crystal & symmetry & system & method & remark & result \\
\hline
V2SiO4 & Fd-3m & temperature: 300 & Boltzmann equation in r2SCAN+U & without scattering by spins & r2SCAN+U direction-averaged lattice thermal conductivity κ$_{L}$ at 300 K 42.5 W m-1 K-1; r2SCAN+U BTE phonon thermal conductivity κ$_{ph}$ in the direction of poorest heat conduction at 300 K 42.46 W m-1 K-1; r2SCAN+U Boltzmann-transport phonon thermal conductivity anisotropy factor (highest/lowest direction) at T = 300 K 1.00 \\
FeCrO3 & R3c & temperature: 300 & Boltzmann equation in r2SCAN+U & without scattering by spins & r2SCAN+U direction-averaged lattice thermal conductivity κ$_{L}$ at 300 K 22.0 W m-1 K-1; r2SCAN+U BTE phonon thermal conductivity κ$_{ph}$ in the direction of poorest heat conduction at 300 K 21.25 W m-1 K-1; r2SCAN+U Boltzmann-transport phonon thermal conductivity anisotropy factor (highest/lowest direction) at T = 300 K 1.11 \\
Mo$_{2}$O$_{3}$(PO$_{4}$)$_{2}$ & Pc, #7 & temperature: 300 & Boltzmann equation in r2SCAN+U & - & r2SCAN+U direction-averaged lattice thermal conductivity κ$_{L}$ at 300 K 2.83 W m-1 K-1; r2SCAN+U BTE phonon thermal conductivity κ$_{ph}$ in the direction of poorest heat conduction at 300 K 2.21 W m-1 K-1; r2SCAN+U Boltzmann-transport phonon thermal conductivity anisotropy factor (highest/lowest direction) at T = 300 K 1.77; average phonon linewidth-to-frequency ratio at 300 K from the Boltzmann transport equation with r2SCAN+U 1.84 %; off-diagonal share of the phonon thermal conductivity at 300 K in an r2SCAN+U BTE calculation 11.62 % \\
Na$_{4}$NiO$_{3}$ & Cc, #9 & temperature: 300 & Boltzmann equation in r2SCAN+U & without scattering by spins & r2SCAN+U direction-averaged lattice thermal conductivity κ$_{L}$ at 300 K 1.38 W m-1 K-1; r2SCAN+U BTE phonon thermal conductivity κ$_{ph}$ in the direction of poorest heat conduction at 300 K 1.24 W m-1 K-1; r2SCAN+U Boltzmann-transport phonon thermal conductivity anisotropy factor (highest/lowest direction) at T = 300 K 1.20 \\
MgNiO2 & R-3m & temperature: 300 & Boltzmann equation in r2SCAN+U & without scattering by spins & r2SCAN+U direction-averaged lattice thermal conductivity κ$_{L}$ at 300 K 20.4 W m-1 K-1; r2SCAN+U BTE phonon thermal conductivity κ$_{ph}$ in the direction of poorest heat conduction at 300 K 15.22 W m-1 K-1; r2SCAN+U Boltzmann-transport phonon thermal conductivity anisotropy factor (highest/lowest direction) at T = 300 K 1.51 \\
Ag$_{2}$Ni$_{3}$Mn$_{3}$FePd(AsO$_{4}$)$_{2}$(PO$_{4}$)$_{4}$ & C2, #5 & temperature: 300 & Boltzmann equation in r2SCAN+U & without scattering by spins & r2SCAN+U direction-averaged lattice thermal conductivity κ$_{L}$ at 300 K 1.33 W m-1 K-1; r2SCAN+U BTE phonon thermal conductivity κ$_{ph}$ in the direction of poorest heat conduction at 300 K 1.13 W m-1 K-1; r2SCAN+U Boltzmann-transport phonon thermal conductivity anisotropy factor (highest/lowest direction) at T = 300 K 1.38 \\
delafossite CuCoO$_{2}$ & R-3m, #166 & temperature: 300 & Boltzmann equation in r2SCAN+U & - & r2SCAN+U direction-averaged lattice thermal conductivity κ$_{L}$ at 300 K 117.5 W m-1 K-1; r2SCAN+U BTE phonon thermal conductivity κ$_{ph}$ in the direction of poorest heat conduction at 300 K 112.74 W m-1 K-1; r2SCAN+U Boltzmann-transport phonon thermal conductivity anisotropy factor (highest/lowest direction) at T = 300 K 1.06; average phonon linewidth-to-frequency ratio at 300 K from the Boltzmann transport equation with r2SCAN+U 1.59 %; off-diagonal share of the phonon thermal conductivity at 300 K in an r2SCAN+U BTE calculation 0.07 % \\
Ca$_{5}$Zn$_{4}$V$_{6}$O$_{24}$ & I4$_{1}$22, #98 & temperature: 300 & Boltzmann equation in r2SCAN+U & - & r2SCAN+U direction-averaged lattice thermal conductivity κ$_{L}$ at 300 K 2.20 W m-1 K-1; r2SCAN+U BTE phonon thermal conductivity κ$_{ph}$ in the direction of poorest heat conduction at 300 K 1.91 W m-1 K-1; r2SCAN+U Boltzmann-transport phonon thermal conductivity anisotropy factor (highest/lowest direction) at T = 300 K 1.23; mean relative phonon linewidth at 300 K (r2SCAN+U) 3.0 %; off-diagonal share of the phonon thermal conductivity at 300 K in an r2SCAN+U BTE calculation 37.30 % \\
triclinic perovskite BiNiO$_{3}$ & - & temperature: 300 & Boltzmann equation in r2SCAN+U & without scattering by spins & r2SCAN+U direction-averaged lattice thermal conductivity κ$_{L}$ at 300 K 3.21 W m-1 K-1; r2SCAN+U BTE phonon thermal conductivity κ$_{ph}$ in the direction of poorest heat conduction at 300 K 2.64 W m-1 K-1; r2SCAN+U Boltzmann-transport phonon thermal conductivity anisotropy factor (highest/lowest direction) at T = 300 K 1.47 \\
Ag$_{2}$Ni$_{3}$Mn$_{3}$FePt(AsO$_{4}$)$_{2}$(PO$_{4}$)$_{4}$ & C2, #5 & temperature: 300 & Boltzmann equation in r2SCAN+U & without scattering by spins & r2SCAN+U direction-averaged lattice thermal conductivity κ$_{L}$ at 300 K 1.24 W m-1 K-1; r2SCAN+U BTE phonon thermal conductivity κ$_{ph}$ in the direction of poorest heat conduction at 300 K 1.09 W m-1 K-1; r2SCAN+U Boltzmann-transport phonon thermal conductivity anisotropy factor (highest/lowest direction) at T = 300 K 1.26 \\
NiGe(BO$_{3}$)$_{2}$ & R-3, #148 & temperature: 300 & Boltzmann equation in r2SCAN+U & without scattering by spins & r2SCAN+U direction-averaged lattice thermal conductivity κ$_{L}$ at 300 K 21.4 W m-1 K-1; r2SCAN+U BTE phonon thermal conductivity κ$_{ph}$ in the direction of poorest heat conduction at 300 K 17.12 W m-1 K-1; r2SCAN+U Boltzmann-transport phonon thermal conductivity anisotropy factor (highest/lowest direction) at T = 300 K 1.38 \\
PtVO$_{4}$ & I4$_{1}$md, #109 & temperature: 300 & Boltzmann equation in r2SCAN+U & without scattering by spins & r2SCAN+U direction-averaged lattice thermal conductivity κ$_{L}$ at 300 K 26.5 W m-1 K-1; r2SCAN+U BTE phonon thermal conductivity κ$_{ph}$ in the direction of poorest heat conduction at 300 K 22.56 W m-1 K-1; r2SCAN+U Boltzmann-transport phonon thermal conductivity anisotropy factor (highest/lowest direction) at T = 300 K 1.53 \\